[RPBE//rev-vdW-DF2] Langmuir–Hinshelwood step Al(N(CH3)2)2* + RuCl4* → Al(N(CH3)2)2Cl* + RuCl3* on the Al-terminated RuAl(100) slab (remark: close to its periodic image, so may depend on the cell's size): activation barrier from reactants adsorbed at infinite separation = 0.40 eV
[LAK on r²SCAN geometries] amorphous oxide of In and Zn in the atomic ratio 1:1, Zn atom (bonded to 4 O at 1.87 to 2.09 Å), quenched sample no. 3, free of defects (remark: such values missed their lab check; a learned potential made the glass): electric quadrupole interaction constant C_Q(⁶⁷Zn) = -25.5 MHz